Formula, Space group, Theory, Result
LaTeBr, "P21/c, #14", PBE, heat of formation -1.76 eV atom⁻¹
Cs2Co2O5, "Cccm, #66", r²SCAN+rVV10, site magnetic moment (max.) 2.63 Bohr magnetons; spontaneous magnetization 0.00 T; E(lowest non-FM order) − E(FM) -513 meV per magnetic atom